When a free-standing (111) film of 5 cation layers cut from non-polar orthorhombic (Pbcn) HfO2 (indexed on a 4.9 × 5.7 × 5.2 Å cell, at +3% biaxial strain, bare) is calculated with r²SCAN on r²SCAN+rVV10 geometries (remark: not checked against measurements; it may have no barrier to the lower form; only metastable), the surface energy per unit area (mean of both faces, relative to the equally strained crystal) is 1.46 J/m², the relative energy (unstrained monoclinic P21/c bulk taken as zero) is 616.8 meV per cation and the absolute vacuum-level difference between the two surfaces is 0.00 eV.
When a slab model of the orthorhombic Pca21 Hf0.5Zr0.5O2 (100) surface (free-standing, 6 cation layers) (2 H2O adsorbed for every 26 Å² of each face, alternately stacked Hf and Zr planes, polar direction parallel to c) is calculated with one-shot HSE06 on r²SCAN+rVV10 orbitals and geometries (remark: the same calculation in r2SCAN+rVV10 missed its lab check), the surface energy per unit area (mean of both faces, relative to the crystal and free H2O at 0 K) is 0.01 J/m².